Computed values

With r2SCAN+U, we obtain for CoAgLiF6 (C2/c, monoclinic) an energy above hull of 18 meV/atom and a density of 4.47 g/cm³.